HSE run on CsHg2TlTe3Se (space group P1) (remark: doubtful: it includes the strain energy of another functional's geometry) finished: mixing enthalpy with respect to I222 CsHg2TlTe4 and I222 CsHg2TlSe4 = 3.383 meV per atom